Crystal	Space group	Case	Functional	Remark	Result
Aurivillius-phase SrBi2Ta2O9	Cmc21	C on Bi's site	r²SCAN	-	distance from the C atom to its nearest neighbour, O (charge +1) 1.26 Å; displacement of the C atom from the lattice site (charge +1) 1.60 Å; distance from the C atom to its nearest neighbour, O (charge -1) 1.15 Å; displacement of the C atom from the lattice site (charge -1) 0.40 Å
cubic indium sesquioxide	-	carbon-for-oxygen substitution (C_O)	DD-RSH-CAM	this charge state isn't settled	distance from the C atom to its nearest neighbour, O (charge +6) 1.26 Å; displacement of the C atom from the lattice site (charge +6) 1.59 Å